Calculated properties

Q: What does HSE06 give for the (010) Y₆N₅F surface (C2/m, no. 12) (10.3 Å slab) (remark: doubtful: it includes the strain energy of another functional's geometry)?
A: The surface energy per unit area is 2.49 J m-2.

Task: estimate the GGA-PBEsol result for Na substituting for Sr in SrFeB (P4/nmm) (1 in 8).
Answer: unit-cell edge length a 3.695 Å, cell parameter along the c axis 8.608 Å, mean distance between the dopant and its 9 nearest neighbours 3.085 Å and volumetric strain based on volume per atom -0.373 %